HSE06 hybrid DFT run on Si on Zn's site near the interface of amorphous Al2O3 on ZnO(11-20), 2.4 angstroms inside the ZnO from interface 1 (remark: one site in one model; shallow levels aren't counted) finished: stable charge across the gap of ZnO = 2 e